Computed values

r²SCAN+rVV10 run on Si0.5Ge0.5(100)(2×1) with one Cl per dimer atom, etch step (*Ge)GeCl3 + Cl(g) → *Ge• + GeCl4(g) (Cl• breaking the last Ge-Ge back bond; once the site has reacted with 2 Cl2), at a site where one Ge atom starts bonded to Cl at 2.17, Cl at 2.17, Cl at 2.18, Ge at 2.57 Å, 1.22 nm² cell (remark: includes the strain of a crowded layer; one random arrangement of the alloy) finished: Ge-Cl separation at the saddle point (bond formed in the reaction) = 2.73 Å, Ge–Ge distance at the saddle point, bond broken by the reaction = 2.70 Å, lower bound on ν‡, the imaginary frequency at the saddle point = 145 cm-1
r²SCAN+rVV10 run on Cl-terminated Ge(100)-(2×1), one Cl per dimer atom, etch step (*Ge)GeCl3 + *Ge-Cl → *Ge-*Ge + GeCl4(g), where the two that stay were already bonded before the step (GeCl4 leaving, with a neighbour's Cl; once the site has reacted with 2 HCl), 1.28 nm² cell (remark: includes the strain of a crowded layer) finished: Ge-Cl separation at the saddle point (bond formed in the reaction) = 2.44 Å, interatomic Ge-Cl distance in the activated complex (bond cleaved by the reaction) = 2.32 Å, Ge–Ge distance at the saddle point, bond broken by the reaction = 3.80 Å, lower bound on ν‡, the imaginary frequency at the saddle point = 98 cm-1
r²SCAN+rVV10 run on Si(100)-(2×1), with one Cl on each dimer atom, etch step (*Ge)SiCl3 → *GeCl + SiCl2(g) (SiCl2 leaving; once the site has reacted with 2 Cl2; Ge in place of two of the site's Si neighbours), 1.18 nm² cell (remark: includes the strain of a crowded layer) finished: Ge-Cl separation at the saddle point (bond formed in the reaction) = 2.42 Å, interatomic Si-Cl distance in the activated complex (bond cleaved by the reaction) = 3.10 Å, interatomic Si-Ge distance in the activated complex (bond cleaved by the reaction) = 2.89 Å, lower bound on ν‡, the imaginary frequency at the saddle point = 63 cm-1
r²SCAN+rVV10 run on NH2/NH-terminated β-Si3N4(0001) (6.0 NH2/nm², 6.0 NH/nm²), etch step (*N)2(*NH)Ge(NH2) + HCl(g) → (*N)2(*NH)GeCl + NH3(g) (HCl replacing NH2; Ge in place of the reacting Si atom), 1.50 nm² cell (remark: the saddle covers only a later part of the step) finished: Ge-Cl distance at the transition state (a bond that the reaction forms) = 2.49 Å, N-H distance at the transition state (a bond that the reaction forms) = 1.02 Å, chlorine–hydrogen separation in the transition state for the bond that breaks = 2.60 Å, germanium–nitrogen separation in the transition state for the bond that breaks = 2.60 Å